Calculations on the (100) facet of defect chalcopyrite Al<sub>2</sub>Te<sub>4</sub>Zn with band alignment in G0W0 (on r²SCAN's bands) (remark: about 0.4 eV less on a face of like energy) yield an ionisation potential of the most stable crystal face from one-shot GW of 7.01 eV and a G0W0 electron affinity of the most stable surface of 4.05 eV. With HSE06 (on a learned potential's structures, which DFT didn't relax again where its forces were small, with any size correction from that potential's own relaxations, and in HSE06's lattice), we obtain for ZnMnGeO4 (R-3) (ion: Cu, by: interstitial, directions: 1) a copper interstitial migration energy along the most favorable pathway (HSE06) of 0.451 eV. With HSE06 hybrid DFT, we obtain for GaPr<sub>2</sub>Te (Cmcm) (remark: 4f levels left out) a calculated energy band gap of 0.00 eV. With r²SCANh, we obtain for Bi<sub>17</sub>LaO<sub>36</sub>Sc<sub>6</sub> (P1) a calculated energy band gap of 3.55 eV. With r2SCAN meta-GGA, we obtain for GaSc<sub>4</sub>Tc (F-43m) a shear elastic modulus of 27 GPa and a modulus of elasticity of 72 GPa. Calculations on the (101) surface of LaPd2Ga (Pnma) with r2SCAN meta-GGA (remark: on (101), with the saddle 0.66 eV below the gas) yield a dissociative adsorption barrier of gas-phase H<sub>2</sub>S (r2SCAN) of 0.00 eV. Calculations on Ag<sub>2</sub>GeS<sub>2</sub>Te (Cc) with r2SCAN meta-GGA yield a compression modulus of 31 GPa. With r2SCAN meta-GGA, we obtain for the (100) facet of Cu<sub>2</sub>HgS<sub>2</sub>SnTe<sub>2</sub> (C2) (remark: on (100), next to S and Te) a r2SCAN final-state (FS) energy of H<sub>2</sub> split into neighbouring adsorbates of 0.74 eV. With r2SCAN meta-GGA, we obtain for InAlTe3 (Cc) a total magnetic moment per atom of 0.00 Bohr magnetons per atom. Calculations on As<sub>2</sub>Ba<sub>3</sub>O<sub>8</sub> (R-3m) with r²SCAN, without spin-orbit coupling, over all directions yield an electron band mass of 0.44 m_e. Calculations on LaNdTe<sub>3</sub> (Pnma) with r²SCAN+rVV10 yield a compression modulus of 53 GPa. Calculations on the (100) surface of Ti4MoIr3 (I4/mmm) with r2SCAN meta-GGA yield a vacuum work function of 4.59 eV.